Simulation summary

Crystal	Case	Theory	Remark	C 1s BE (vs. E$_{vac}$ of the adsorbate-free surface, one-point calibration to experiment) [eV]
α-cristobalite SiO2(101) with 2.4 OSiMe3 and 2.4 OH per nm²	C atom (in C4H8O; bonded to 2 H and 2 C; one of 2 alike) of reacted butanal (turned into C5H11O (with CH3 from the slab, on Si)), coverage 0.61 per nm²	HSE06 ΔSCF on r2SCAN+rVV10 geometries	its lab check passed, but had no case like this; one of several forms of this termination; other products may be lower	289.69